Ag$_{2}$SnAsP [P2/m], 1/1 superlattice | r²SCAN | ρ$_{calc}$ 7.102 g/cm³ | ⟨d$_{NN}$⟩ 2.674 Å | lattice parameter along the a axis 7.096 Å | unit cell dimension b 4.016 Å | lattice parameter c 7.225 Å | conventional-cell β 90.28 deg